Simulation summary

Within r2SCAN with HSE06's shift, amorphous Ge8Sb35Se57 (remark: a learned potential made the glass; this method failed a lab check: Tauc gap, between like materials) is found to have a computed Tauc gap of 1.18 eV.
amorphous As21Ge15Te64 was studied in r2SCAN with HSE06's shift (remark: a learned potential made the glass), where its refractive index at 1550 nm equals 4.355.
amorphous Hf0.82Zr0.18O2 was studied in r2SCAN+rVV10 (remark: a learned potential made the glass), where its density equals 8.802 g/cm³, its Young's modulus equals 152 GPa, its mean coordination of the cations equals 6.52, its mean bond length equals 2.111 Å and its formation energy equals -3.71 eV/atom.
Within r²SCAN, amorphous Fe64P24Ti12 (remark: a learned potential made the glass) is found to have a density of 6.540 g/cm³, a mean coordination of 12.0, a mean bond length of 2.593 Å and a formation energy of -0.284 eV/atom.
Within r²SCAN, amorphous S14Sb28Se58 (remark: a learned potential made the glass) is found to have a static dielectric constant of 22.5.
Within r²SCAN, amorphous Cu64La23Ti13 (remark: a learned potential made the glass) is found to have a density of 7.174 g/cm³, a mean bond length of 2.898 Å and a formation energy of -0.0462 eV/atom.
amorphous Ge28S20Te52 was studied in r2SCAN with HSE06's shift (remark: a learned potential made the glass), where its refractive index at 1550 nm equals 3.808.
Within r2SCAN+rVV10, amorphous Sb31Ge7Se62 (remark: a learned potential made the glass) is found to have a density of 5.050 g/cm³, a Young's modulus of 19.9 GPa, a mean coordination of 2.56, a mean bond length of 2.588 Å and a formation energy of -0.196 eV/atom.